Relaxed structures from a DFT study of these cases:
- N on Ge's site with added H near the interface of pseudomorphic Si0.5Ge0.5 on Si(001)
- N on Ge's site near the interface of pseudomorphic Si0.5Ge0.5 on Si(001)

They can include metastable forms and reference structures, such as a clean host or a free molecule. Learned potentials proposed many of the starting structures, and made any amorphous part.

A periodic cell (Ge59NSi180, net moment 1 μB), relaxed in r2SCAN:
240
Lattice="12.174 0 0 0 12.174 0 0 0 33.1968" pbc="T T T"
Ge 7.916 0.579 0.71
Si 11.593 1.802 0.697
Si 6.675 4.251 0.686
Ge 10.348 5.455 0.682
Ge 1.837 6.657 0.729
Si 5.471 7.95 0.701
Ge 9.125 9.146 0.714
Ge 0.638 10.294 0.723
Si 4.274 11.559 0.744
Si 3.046 3.006 0.754
Ge 0.03 0.001 2.134
Si 3.653 1.186 2.137
Ge 7.255 2.437 2.121
Ge 10.999 3.613 2.118
Si 2.417 4.805 2.128
Ge 6.076 6.093 2.065
Ge 9.79 7.299 2.142
Si 1.242 8.476 2.148
Si 4.904 9.745 2.111
Si 8.492 10.94 2.141
Si 1.866 0.577 3.545
Si 5.453 1.772 3.53
Ge 9.13 3.022 3.537
Si 0.633 4.237 3.535
Ge 4.233 5.464 3.515
Ge 7.904 6.702 3.536
Si 11.642 7.853 3.53
Ge 3.082 9.12 3.532
Si 6.698 10.33 3.524
Ge 10.326 11.528 3.531
Ge 4.871 3.607 4.946
Si 0.034 6.043 4.905
Si 3.681 7.286 4.942
Si 7.293 8.524 4.915
Ge 10.996 9.662 4.926
Si 2.468 10.954 4.936
Si 6.091 12.142 4.898
Ge 9.727 1.189 5.003
Ge 1.23 2.404 4.955
Ge 8.506 4.853 4.981
Si 7.851 0.585 6.333
Ge 1.858 6.647 6.323
Ge 9.127 9.032 6.338
Si 4.288 11.553 6.277
Si 11.582 1.786 6.382
Si 3.054 3.029 6.363
Si 6.688 4.206 6.364
Ge 10.408 5.447 6.365
Ge 5.516 7.862 6.354
Ge 0.645 10.338 6.37
Ge 3.69 1.18 7.721
Si 7.246 2.392 7.707
Si 11.003 3.597 7.742
Si 2.504 4.842 7.731
Ge 4.857 9.751 7.73
Ge 8.537 10.935 7.706
Ge 6.154 6.005 7.84
Si 9.74 7.233 7.798
Ge 1.181 8.441 7.822
Si 0.017 12.164 7.767
Si 1.858 0.562 9.103
Ge 9.11 2.977 9.056
Ge 0.682 4.222 9.128
Si 10.388 11.454 9.087
Si 5.483 1.847 9.157
Si 4.263 5.428 9.171
Si 8.024 6.616 9.242
Ge 3.034 9.127 9.207
Ge 6.71 10.341 9.174
Ge 11.501 7.771 9.309
Ge 9.731 1.094 10.444
Si 1.333 2.368 10.467
Si 2.413 10.995 10.541
Ge 6.133 0.06 10.593
Si 4.831 3.629 10.555
Ge 3.65 7.242 10.601
Ge 7.327 8.466 10.591
Si 10.913 9.716 10.569
Ge 8.637 4.753 10.688
Si 0.013 5.896 10.724
Ge 11.561 1.962 11.736
Ge 0.55 10.475 11.93
Si 7.986 0.631 11.997
Si 3.015 3.064 11.954
Ge 6.663 4.205 11.98
Si 1.799 6.662 12
Si 5.481 7.874 11.981
Si 9.135 9.142 11.982
Ge 4.223 11.626 11.955
Ge 10.746 4.37 12.063
Si 12.126 0.187 13.325
Ge 9.686 7.23 13.319
Ge 1.168 8.556 13.334
Ge 4.882 9.74 13.335
Si 3.708 1.313 13.35
Si 7.537 2.497 13.386
Si 2.218 4.814 13.381
Ge 5.979 6.055 13.429
Si 8.583 10.986 13.357
N 10.819 4.078 14.01
Ge 1.832 0.704 14.709
Si 9.386 3.316 14.742
Si 0.251 4.31 14.733
Si 10.375 11.649 14.727
Ge 5.597 1.899 14.753
Si 4.079 5.43 14.784
Si 7.868 6.676 14.771
Ge 11.482 7.971 14.775
Ge 3.036 9.114 14.776
Ge 6.735 10.415 14.753
Ge 9.757 1.34 16.101
Ge 1.128 2.543 16.134
Si 6.092 0.049 16.175
Si 4.847 3.697 16.16
Si 8.495 4.928 16.189
Ge 12.152 6.141 16.213
Si 3.621 7.275 16.175
Ge 7.305 8.532 16.17
Si 10.933 9.85 16.15
Ge 2.419 11.009 16.163
Si 7.907 0.681 17.511
Si 3.023 3.1 17.515
Si 6.664 4.306 17.529
Si 5.436 7.92 17.535
Si 9.148 9.192 17.54
Si 0.573 10.388 17.547
Si 4.273 11.618 17.538
Si 11.55 1.851 17.588
Si 10.296 5.529 17.582
Si 1.832 6.734 17.582
Si 12.158 0.027 18.929
Si 3.624 1.265 18.887
Si 7.28 2.482 18.894
Si 10.929 3.691 18.921
Si 2.433 4.899 18.92
Si 6.073 6.122 18.912
Si 9.731 7.367 18.925
Si 1.201 8.567 18.913
Si 4.851 9.771 18.887
Si 8.514 11.021 18.884
Si 6.685 10.384 20.244
Si 1.819 0.637 20.271
Si 5.455 1.865 20.255
Si 9.105 3.076 20.273
Si 0.596 4.288 20.271
Si 4.256 5.506 20.281
Si 7.899 6.742 20.271
Si 11.561 7.947 20.284
Si 3.033 9.172 20.267
Si 10.329 11.596 20.278
Si 6.068 0.031 21.613
Si 9.719 1.248 21.635
Si 1.205 2.461 21.632
Si 4.862 3.68 21.638
Si 8.508 4.907 21.63
Si 12.169 6.114 21.637
Si 3.642 7.339 21.629
Si 7.291 8.565 21.628
Si 10.943 9.77 21.64
Si 2.428 10.988 21.637
Si 7.894 0.628 22.988
Si 11.553 1.849 22.993
Si 3.034 3.066 22.994
Si 6.69 4.286 22.997
Si 10.34 5.501 22.993
Si 1.821 6.721 22.996
Si 5.469 7.943 22.991
Si 9.119 9.153 22.997
Si 0.599 10.375 22.996
Si 4.256 11.59 22.993
Si 12.163 0.024 24.359
Si 3.646 1.239 24.355
Si 7.298 2.454 24.355
Si 10.949 3.673 24.357
Si 2.429 4.891 24.356
Si 6.079 6.112 24.355
Si 9.73 7.323 24.358
Si 1.208 8.545 24.357
Si 4.861 9.762 24.356
Si 8.509 10.978 24.357
Si 1.821 0.627 25.717
Si 5.474 1.84 25.717
Si 9.127 3.053 25.719
Si 0.604 4.279 25.718
Si 4.257 5.492 25.717
Si 7.908 6.706 25.72
Si 11.558 7.929 25.72
Si 3.037 9.146 25.716
Si 6.688 10.359 25.72
Si 10.338 11.58 25.719
Si 6.082 0.011 27.079
Si 9.736 1.228 27.086
Si 1.215 2.452 27.08
Si 4.869 3.663 27.08
Si 8.517 4.876 27.083
Si 12.169 6.101 27.083
Si 3.645 7.315 27.076
Si 7.299 8.53 27.081
Si 10.949 9.753 27.083
Si 2.43 10.972 27.076
Si 7.908 0.611 28.444
Si 11.569 1.832 28.444
Si 3.045 3.051 28.443
Si 6.695 4.258 28.447
Si 10.346 5.48 28.445
Si 1.825 6.704 28.444
Si 5.473 7.91 28.438
Si 9.124 9.136 28.446
Si 0.609 10.358 28.438
Si 4.257 11.57 28.439
Si 0.012 0.006 29.807
Si 3.65 1.219 29.804
Si 7.299 2.429 29.813
Si 10.959 3.652 29.809
Si 2.439 4.875 29.806
Si 6.079 6.082 29.804
Si 9.73 7.304 29.804
Si 1.218 8.534 29.802
Si 4.867 9.736 29.793
Si 8.52 10.962 29.81
Si 1.839 0.601 31.181
Si 5.468 1.821 31.176
Si 9.133 3.03 31.167
Si 0.622 4.248 31.167
Si 4.261 5.472 31.18
Si 7.901 6.689 31.166
Si 11.564 7.913 31.154
Si 3.051 9.129 31.165
Si 6.686 10.343 31.16
Si 10.36 11.567 31.16
Si 9.771 1.211 32.532
Si 1.238 2.426 32.547
Si 8.487 4.846 32.514
Si 0.008 6.083 32.497
Si 3.671 7.311 32.531
Si 7.283 8.515 32.521
Si 10.965 9.737 32.511
Si 2.477 10.95 32.542
Si 6.061 12.156 32.527
Si 4.846 3.636 32.551

A periodic cell (Ge59NSi180, charge -1), relaxed in r2SCAN:
240
Lattice="12.174 0 0 0 12.174 0 0 0 33.1968" pbc="T T T"
Ge 7.898 0.593 0.714
Si 11.578 1.816 0.697
Si 6.661 4.262 0.694
Ge 10.333 5.472 0.689
Ge 1.82 6.67 0.736
Si 5.452 7.961 0.709
Ge 9.103 9.163 0.725
Ge 0.615 10.31 0.721
Si 4.256 11.568 0.746
Si 3.03 3.015 0.753
Ge 0.005 0.016 2.136
Si 3.628 1.196 2.138
Ge 7.23 2.447 2.132
Ge 10.975 3.624 2.121
Si 2.392 4.812 2.13
Ge 6.054 6.104 2.076
Si 1.209 8.494 2.147
Si 4.873 9.756 2.12
Ge 9.766 7.316 2.153
Si 8.458 10.958 2.156
Si 1.837 0.598 3.549
Si 5.419 1.784 3.539
Ge 9.105 3.039 3.545
Si 0.604 4.252 3.542
Ge 4.202 5.471 3.52
Ge 7.877 6.726 3.549
Si 11.614 7.879 3.543
Ge 3.035 9.146 3.534
Si 6.654 10.358 3.542
Ge 10.298 11.551 3.536
Si 12.169 6.059 4.91
Si 3.617 7.299 4.923
Si 7.261 8.554 4.926
Ge 10.969 9.696 4.94
Si 6.031 12.164 4.933
Ge 9.692 1.205 5.014
Ge 1.192 2.419 4.966
Ge 4.828 3.611 4.96
Ge 8.469 4.87 4.988
Si 2.429 10.983 4.95
Si 7.809 0.604 6.343
Ge 1.811 6.657 6.335
Ge 5.44 7.897 6.311
Si 4.213 11.599 6.331
Si 11.543 1.806 6.399
Si 3.003 3.049 6.387
Si 6.648 4.216 6.365
Ge 10.367 5.47 6.373
Ge 9.099 9.079 6.353
Ge 0.612 10.388 6.396
Si 7.206 2.402 7.719
Ge 4.81 9.762 7.729
Ge 8.51 10.978 7.741
Si 12.146 0.032 7.819
Ge 3.579 1.224 7.805
Si 10.95 3.613 7.75
Si 2.431 4.847 7.761
Ge 6.045 6.043 7.77
Si 9.698 7.267 7.794
Ge 1.152 8.475 7.81
Ge 9.069 2.989 9.075
Si 7.89 6.676 9.134
Si 5.436 1.861 9.168
Ge 0.6 4.236 9.168
Si 4.205 5.445 9.167
Ge 2.993 9.149 9.217
Ge 6.667 10.345 9.168
Si 10.345 11.527 9.155
Si 1.725 0.662 9.255
Ge 11.479 7.827 9.289
Ge 9.686 1.164 10.548
Ge 8.463 4.838 10.514
Ge 6.062 0.04 10.576
Si 4.765 3.638 10.551
Ge 3.618 7.255 10.612
Ge 7.299 8.474 10.581
Si 10.895 9.744 10.58
Si 2.362 11.014 10.56
Si 1.141 2.484 10.691
Si 12.158 5.961 10.688
Ge 6.619 4.187 11.942
Si 7.9 0.564 11.992
Si 2.991 3.1 12.005
Si 1.793 6.633 12.025
Si 5.474 7.867 11.979
Si 9.143 9.079 11.979
Ge 0.531 10.468 11.963
Ge 4.181 11.611 11.966
Ge 11.351 2.027 12.092
Ge 10.305 5.168 12.06
N 10.297 3.434 12.92
Si 7.346 2.398 13.347
Ge 1.187 8.543 13.343
Ge 4.881 9.728 13.337
Si 8.575 10.925 13.347
Si 12.102 0.127 13.421
Si 3.628 1.284 13.355
Ge 6.068 6.06 13.412
Ge 9.747 7.197 13.384
Si 2.377 4.861 13.47
Si 9.32 3.13 14.379
Si 0.479 4.224 14.691
Ge 1.817 0.676 14.768
Ge 5.491 1.841 14.756
Si 4.221 5.458 14.793
Si 7.921 6.658 14.786
Ge 11.567 7.91 14.828
Ge 3.058 9.09 14.789
Ge 6.74 10.376 14.758
Si 10.356 11.552 14.761
Ge 9.809 1.344 16.003
Si 8.666 4.811 16.006
Si 6.115 0.023 16.169
Ge 1.277 2.569 16.183
Si 4.911 3.683 16.165
Ge 0.111 6.029 16.177
Si 3.682 7.265 16.19
Ge 7.342 8.499 16.177
Si 10.968 9.779 16.174
Ge 2.459 10.981 16.18
Si 6.811 4.254 17.43
Si 7.966 0.677 17.459
Si 11.61 1.856 17.52
Si 10.38 5.473 17.5
Si 5.488 7.904 17.55
Si 3.136 3.067 17.575
Si 1.888 6.718 17.589
Si 9.181 9.152 17.554
Si 0.609 10.362 17.556
Si 4.32 11.585 17.556
Si 0.019 0.031 18.893
Si 3.707 1.231 18.921
Si 7.344 2.457 18.866
Si 10.977 3.663 18.889
Si 2.494 4.881 18.928
Si 6.162 6.064 18.853
Si 9.782 7.298 18.88
Si 1.252 8.545 18.919
Si 4.901 9.745 18.904
Si 8.561 11.012 18.857
Si 7.954 6.706 20.245
Si 6.741 10.377 20.238
Si 1.857 0.624 20.256
Si 5.534 1.841 20.263
Si 9.158 3.055 20.254
Si 0.637 4.269 20.253
Si 4.334 5.48 20.255
Si 11.597 7.912 20.26
Si 3.075 9.157 20.275
Si 10.372 11.587 20.255
Si 6.127 0.012 21.623
Si 9.76 1.231 21.625
Si 1.242 2.445 21.621
Si 4.912 3.659 21.631
Si 8.55 4.881 21.618
Si 0.032 6.089 21.624
Si 3.699 7.313 21.611
Si 7.341 8.54 21.602
Si 10.977 9.748 21.61
Si 2.463 10.98 21.631
Si 7.943 0.615 22.994
Si 11.589 1.835 22.985
Si 3.071 3.054 22.981
Si 6.73 4.272 22.993
Si 10.375 5.484 22.985
Si 1.865 6.701 22.975
Si 5.514 7.933 22.977
Si 9.157 9.138 22.981
Si 0.628 10.358 22.979
Si 4.292 11.586 22.985
Si 0.015 0.006 24.349
Si 3.674 1.231 24.349
Si 2.458 4.877 24.347
Si 6.111 6.102 24.346
Si 9.76 7.31 24.347
Si 1.239 8.527 24.338
Si 4.892 9.752 24.343
Si 7.328 2.442 24.354
Si 10.977 3.658 24.351
Si 8.544 10.959 24.352
Si 1.843 0.618 25.708
Si 5.497 1.836 25.714
Si 9.152 3.047 25.718
Si 0.628 4.271 25.711
Si 4.282 5.487 25.709
Si 7.934 6.702 25.715
Si 11.586 7.919 25.709
Si 3.061 9.139 25.703
Si 6.713 10.353 25.713
Si 10.365 11.569 25.717
Si 6.097 0.004 27.074
Si 9.751 1.219 27.083
Si 1.23 2.443 27.074
Si 4.885 3.659 27.077
Si 8.533 4.871 27.08
Si 0.011 6.093 27.078
Si 3.659 7.31 27.069
Si 7.314 8.524 27.077
Si 10.968 9.741 27.078
Si 2.446 10.963 27.068
Si 7.917 0.611 28.441
Si 11.579 1.831 28.442
Si 3.055 3.05 28.438
Si 6.706 4.26 28.446
Si 10.357 5.481 28.443
Si 1.835 6.704 28.441
Si 5.482 7.91 28.434
Si 9.136 9.134 28.443
Si 0.622 10.355 28.435
Si 4.267 11.569 28.435
Si 0.014 0.004 29.804
Si 3.653 1.219 29.801
Si 7.301 2.429 29.813
Si 10.962 3.651 29.808
Si 2.441 4.875 29.804
Si 6.08 6.083 29.804
Si 9.731 7.303 29.805
Si 1.22 8.532 29.802
Si 4.869 9.736 29.791
Si 8.52 10.961 29.807
Si 1.837 0.606 31.179
Si 5.465 1.826 31.177
Si 9.131 3.037 31.169
Si 0.619 4.255 31.167
Si 4.258 5.478 31.181
Si 7.897 6.696 31.169
Si 11.559 7.92 31.156
Si 3.048 9.133 31.166
Si 6.683 10.348 31.161
Si 10.355 11.573 31.158
Si 9.759 1.218 32.534
Si 1.227 2.431 32.545
Si 8.477 4.853 32.52
Si 12.171 6.09 32.5
Si 3.659 7.315 32.535
Si 7.269 8.521 32.527
Si 10.946 9.745 32.513
Si 2.465 10.955 32.542
Si 6.049 12.161 32.529
Si 4.837 3.642 32.553

A periodic cell (Ge59NSi180, net moment 1 μB), relaxed in r2SCAN:
240
Lattice="12.174 0 0 0 12.174 0 0 0 33.1968" pbc="T T T"
Ge 7.903 0.608 0.709
Si 11.585 1.832 0.691
Si 3.041 3.035 0.748
Si 6.671 4.28 0.696
Ge 10.34 5.486 0.688
Ge 1.828 6.684 0.736
Si 5.46 7.976 0.71
Ge 9.108 9.177 0.724
Ge 0.62 10.324 0.716
Si 4.262 11.584 0.743
Ge 0.018 0.036 2.127
Si 3.648 1.222 2.13
Ge 7.245 2.465 2.13
Ge 10.991 3.642 2.118
Si 2.41 4.831 2.13
Ge 6.073 6.127 2.081
Si 1.22 8.514 2.143
Si 4.884 9.777 2.118
Si 8.469 10.979 2.15
Ge 9.78 7.333 2.152
Si 1.855 0.635 3.53
Si 5.437 1.808 3.54
Ge 9.12 3.062 3.54
Si 0.62 4.277 3.538
Ge 4.223 5.492 3.521
Si 11.628 7.902 3.541
Ge 3.045 9.171 3.529
Si 6.665 10.389 3.538
Ge 10.31 11.58 3.524
Ge 7.896 6.759 3.558
Si 6.058 0.021 4.939
Si 0.018 6.086 4.907
Si 3.636 7.325 4.916
Si 7.282 8.601 4.928
Ge 10.987 9.731 4.927
Si 2.456 11.03 4.926
Ge 9.715 1.233 5.01
Ge 1.214 2.448 4.96
Ge 4.854 3.635 4.966
Ge 8.49 4.894 4.984
Si 7.84 0.64 6.35
Ge 1.837 6.682 6.333
Ge 5.459 7.935 6.301
Si 4.233 11.632 6.323
Si 11.565 1.844 6.393
Si 3.024 3.076 6.385
Si 6.678 4.242 6.373
Ge 10.387 5.504 6.364
Ge 9.12 9.148 6.357
Ge 0.636 10.455 6.355
Si 7.251 2.433 7.736
Si 10.981 3.652 7.747
Ge 1.2 8.555 7.744
Ge 4.838 9.801 7.721
Si 12.171 0.075 7.813
Ge 3.608 1.253 7.804
Si 2.457 4.868 7.768
Ge 6.066 6.081 7.757
Si 9.711 7.317 7.761
Ge 8.558 11.049 7.783
Ge 9.114 3.047 9.097
Si 7.907 6.736 9.112
Si 1.751 0.679 9.247
Si 5.471 1.882 9.163
Ge 0.617 4.274 9.178
Si 4.242 5.463 9.166
Ge 11.512 7.955 9.176
Ge 3.021 9.178 9.2
Ge 6.69 10.39 9.165
Si 10.397 11.639 9.217
Ge 8.497 4.913 10.498
Si 0.011 6.122 10.549
Ge 6.104 0.079 10.587
Si 4.84 3.658 10.55
Ge 3.639 7.275 10.596
Ge 7.297 8.513 10.571
Si 10.908 9.792 10.567
Si 2.392 11.029 10.559
Ge 9.762 1.3 10.663
Si 1.189 2.501 10.691
Ge 10.366 5.478 11.907
Ge 0.571 10.411 11.949
Si 7.938 0.619 12.015
Si 3.061 3.066 11.97
Ge 6.689 4.221 11.953
Si 1.785 6.646 11.967
Si 5.478 7.878 11.972
Si 9.121 9.179 11.95
Ge 4.22 11.614 11.964
Ge 11.54 2.004 12.27
Ge 9.667 7.309 13.338
Ge 1.188 8.5 13.341
Ge 4.886 9.724 13.339
Si 0.008 0.015 13.444
Si 3.718 1.285 13.364
Si 7.525 2.475 13.364
Si 2.256 4.791 13.355
Ge 5.993 6.045 13.408
Si 8.58 10.975 13.359
N 11.091 3.289 13.782
Si 9.504 3.059 14.624
Si 0.33 4.037 14.614
Ge 1.897 0.606 14.765
Ge 5.612 1.86 14.755
Si 4.106 5.397 14.77
Si 7.884 6.624 14.765
Ge 11.514 7.903 14.787
Ge 3.057 9.055 14.781
Ge 6.748 10.361 14.76
Si 10.38 11.525 14.779
Ge 9.762 1.213 16.138
Si 4.877 3.656 16.149
Si 8.628 4.802 16.051
Ge 12.127 5.944 16.08
Ge 1.211 2.45 16.171
Si 3.638 7.214 16.171
Ge 7.318 8.461 16.172
Si 10.947 9.738 16.187
Ge 2.462 10.919 16.202
Si 6.112 12.171 16.176
Si 6.759 4.231 17.444
Si 7.916 0.595 17.538
Si 3.085 3.035 17.538
Si 10.321 5.441 17.547
Si 1.807 6.613 17.498
Si 5.454 7.858 17.536
Si 11.578 1.784 17.579
Si 9.151 9.113 17.562
Si 0.589 10.319 17.558
Si 4.311 11.551 17.557
Si 3.664 1.199 18.902
Si 7.308 2.428 18.878
Si 10.953 3.622 18.91
Si 2.452 4.84 18.904
Si 6.132 6.039 18.863
Si 9.751 7.278 18.908
Si 1.204 8.46 18.87
Si 4.881 9.701 18.897
Si 8.527 10.942 18.904
Si 0.005 12.139 18.932
Si 4.294 5.449 20.242
Si 3.037 9.093 20.237
Si 1.84 0.584 20.269
Si 5.488 1.819 20.257
Si 9.126 3.023 20.266
Si 0.616 4.234 20.261
Si 7.921 6.675 20.261
Si 11.575 7.879 20.269
Si 6.703 10.32 20.263
Si 10.346 11.542 20.28
Si 9.735 1.199 21.633
Si 1.222 2.412 21.627
Si 4.878 3.635 21.627
Si 8.526 4.852 21.628
Si 0.013 6.059 21.63
Si 3.673 7.279 21.606
Si 7.314 8.5 21.628
Si 10.961 9.711 21.629
Si 2.439 10.921 21.616
Si 6.091 12.156 21.615
Si 7.91 0.589 22.991
Si 11.566 1.811 22.989
Si 3.047 3.029 22.986
Si 6.7 4.247 22.992
Si 10.354 5.46 22.99
Si 1.844 6.677 22.979
Si 5.484 7.898 22.985
Si 9.137 9.108 22.993
Si 0.612 10.33 22.987
Si 4.264 11.545 22.978
Si 3.654 1.2 24.343
Si 1.226 8.504 24.345
Si 4.875 9.726 24.347
Si 7.306 2.419 24.353
Si 10.96 3.637 24.355
Si 2.441 4.856 24.351
Si 6.09 6.075 24.353
Si 9.746 7.285 24.356
Si 8.524 10.939 24.352
Si 0.001 12.159 24.351
Si 1.827 0.603 25.71
Si 5.477 1.814 25.71
Si 9.132 3.03 25.716
Si 0.612 4.256 25.715
Si 4.264 5.468 25.715
Si 7.917 6.683 25.717
Si 11.572 7.903 25.714
Si 3.047 9.123 25.709
Si 6.697 10.335 25.714
Si 10.348 11.555 25.715
Si 9.741 1.208 27.082
Si 1.221 2.432 27.076
Si 4.872 3.641 27.076
Si 8.523 4.856 27.081
Si 0.002 6.082 27.082
Si 3.651 7.297 27.073
Si 7.306 8.511 27.078
Si 10.959 9.731 27.079
Si 2.437 10.952 27.071
Si 6.087 12.164 27.074
Si 7.908 0.604 28.44
Si 11.57 1.825 28.441
Si 3.045 3.044 28.441
Si 6.695 4.251 28.444
Si 10.347 5.474 28.444
Si 1.827 6.698 28.444
Si 5.476 7.904 28.436
Si 9.128 9.128 28.443
Si 0.613 10.35 28.436
Si 4.26 11.563 28.437
Si 0.012 0.003 29.804
Si 3.651 1.218 29.802
Si 7.299 2.426 29.811
Si 10.96 3.65 29.808
Si 2.44 4.874 29.805
Si 6.08 6.08 29.803
Si 9.73 7.301 29.805
Si 1.218 8.531 29.803
Si 4.868 9.733 29.792
Si 8.518 10.959 29.806
Si 1.835 0.61 31.178
Si 5.465 1.832 31.177
Si 9.129 3.041 31.166
Si 0.618 4.26 31.166
Si 4.259 5.484 31.18
Si 7.897 6.699 31.168
Si 11.558 7.923 31.156
Si 3.048 9.138 31.166
Si 6.682 10.352 31.161
Si 10.353 11.577 31.157
Si 9.764 1.226 32.53
Si 1.235 2.441 32.543
Si 8.484 4.861 32.519
Si 0.004 6.098 32.501
Si 3.666 7.325 32.536
Si 7.275 8.529 32.527
Si 10.949 9.753 32.511
Si 2.469 10.964 32.54
Si 6.054 12.169 32.527
Si 4.847 3.656 32.552
